Simulation summary

rev-vdW-DF2//r²SCAN+rVV10 predicts that SiCl₄ adsorbate on a clean TiO₂(001) substrate (anatase phase) (coverage 0.78 per nm², intact) (remark: not checked against measurements; the real surface's reconstruction is left out; at best metastable, as a reacted form is lower in r2SCAN+rVV10) has an adsorption energy E_ads (negative = exothermic) of -1.62 eV.

optB88-vdW//rev-vdW-DF2 gives (CH₃)₃CNH₂ on Ru(0001) (remark: the same calculation in rev-vdW-DF2 missed its lab check) an E_ads (negative if bound) of -1.48 eV and an E_form (ref. CH₄(g), NH₃(g), H₂(g)) of 1.12 eV.